Simulation summary

## Sr2Ru2As2N [C2/m, monoclinic]
r2SCAN results
number of electrons in occupied 2p states per N atom: 4.1
N 2p-band center vs. EF (occupied states): -5.29 eV

## HfRhSn [P-62m, hexagonal]
r2SCAN results
number of electrons in occupied 5p states per Sn atom: 2.9
Sn 5p-band center vs. EF (occupied states): -3.85 eV

## Cs2Hg2GeI4 [I4/mmm, tetragonal]
r2SCAN+rVV10 results
number of electrons in occupied 4p states per Ge atom: 2.2
number of electrons in occupied 5p states per I atom: 5.5
occupied I 5p band centre relative to the VBM: -2.11 eV

## C6H5BrN2O [P21/c]
r2SCAN+rVV10 results
number of electrons in occupied 2p states per N atom: 3.9
occupied N 2p band centre relative to the VBM: -4.43 eV
number of electrons in occupied 4p states per Br atom: 5.1
occupied Br 4p band centre relative to the VBM: -1.99 eV

## Ce3Ru2In3 [C2/m]
r2SCAN results
number of electrons in occupied 5d states per Ce atom: 2.3
Ce 5d-band center vs. EF (occupied states): -2.36 eV
number of electrons in occupied 4f states per Ce atom: 1.1
Ce 4f-band center vs. EF (occupied states): -1.11 eV
number of electrons in occupied 4d states per Ru atom: 7.2
Ru 4d-band center vs. EF (occupied states): -2.70 eV

## Ti3Au2Zn4 [C2/m, monoclinic]
r2SCAN results
number of electrons in occupied 3d states per Ti atom: 3.1
Ti 3d-band center vs. EF (occupied states): -1.61 eV
number of electrons in occupied 5d states per Au atom: 9.6
Au 5d-band center vs. EF (occupied states): -5.35 eV
number of electrons in occupied 3d states per Zn atom: 9.9
Zn 3d-band center vs. EF (occupied states): -7.49 eV

## AcFeN3 [C2/m, monoclinic]
r2SCAN results
number of electrons in occupied 2p states per N atom: 3.6
occupied N 2p band centre relative to the VBM: -5.20 eV

## Y2(SO4)3 [C2/c]
r2SCAN results
number of electrons in occupied 4d states per Y atom: 1.1
occupied Y 4d band centre relative to the VBM: -4.48 eV
number of electrons in occupied 3p states per S atom: 1.2
occupied S 3p band centre relative to the VBM: -6.41 eV
number of electrons in occupied 2p states per O atom: 4.9
occupied O 2p band centre relative to the VBM: -3.05 eV

## CaFeZrNbO7 [Cc, monoclinic]
r2SCAN+U results
number of electrons in occupied 3d states per Fe atom: 5.6
occupied Fe 3d band centre relative to the VBM: -5.53 eV
number of electrons in occupied 4d states per Zr atom: 1.7
occupied Zr 4d band centre relative to the VBM: -3.37 eV
number of electrons in occupied 4d states per Nb atom: 2.5
occupied Nb 4d band centre relative to the VBM: -4.23 eV

## In3WO7 [P1]
r2SCAN+U results
number of electrons in occupied 2p states per O atom: 4.9
occupied O 2p band centre relative to the VBM: -3.68 eV

## InRhSbO6 [P-31c, trigonal]
r2SCAN results
number of electrons in occupied 5s states per In atom: 0.5
In 5s-band center vs. EF (occupied states): -6.10 eV
number of electrons in occupied 5p states per In atom: 0.7
In 5p-band center vs. EF (occupied states): -4.62 eV
number of electrons in occupied 4d states per Rh atom: 6.9
Rh 4d-band center vs. EF (occupied states): -3.09 eV

## Sr2Pd3GaSn4 [P-4m2, tetragonal]
r2SCAN results
number of electrons in occupied 5s states per Sn atom: 1.4
Sn 5s-band center vs. EF (occupied states): -7.53 eV
number of electrons in occupied 5p states per Sn atom: 2.9
Sn 5p-band center vs. EF (occupied states): -2.82 eV

## Rb4Pb9 [P21/m, monoclinic]
r2SCAN results
number of electrons in occupied 4p states per Rb atom: 6.0
occupied Rb 4p band centre relative to the VBM: -12.98 eV
number of electrons in occupied 6s states per Pb atom: 1.7
occupied Pb 6s band centre relative to the VBM: -8.23 eV
number of electrons in occupied 6p states per Pb atom: 2.5
occupied Pb 6p band centre relative to the VBM: -2.07 eV

## NaSmCoWO6 [P21, monoclinic]
r2SCAN+U results
number of electrons in occupied 2p states per O atom: 5.0
occupied O 2p band centre relative to the VBM: -3.02 eV

## Sc2AsSe [P4/mmm, tetragonal]
r2SCAN results
number of electrons in occupied 3d states per Sc atom: 1.9
Sc 3d-band center vs. EF (occupied states): -3.35 eV
number of electrons in occupied 4s states per As atom: 1.6
As 4s-band center vs. EF (occupied states): -11.57 eV
number of electrons in occupied 4p states per As atom: 4.1
As 4p-band center vs. EF (occupied states): -3.38 eV

## MgAlSi [P4/nmm, tetragonal]
r2SCAN results
number of electrons in occupied 3p states per Al atom: 2.2
Al 3p-band center vs. EF (occupied states): -5.66 eV
number of electrons in occupied 3p states per Si atom: 3.6
Si 3p-band center vs. EF (occupied states): -3.74 eV